Simulation summary

crystal	space group	system	method	remark	defect formation enthalpy ΔH<sub>f</sub> [eV]
Ca<sub>5</sub>InGa<sub>2</sub>	Fmmm	neutral In-on-Ca antisite defect (14-fold site), 32 atoms per supercell, pure elements as reference	BEEF-vdW	doubtful: it includes the strain energy of another functional's geometry	-0.17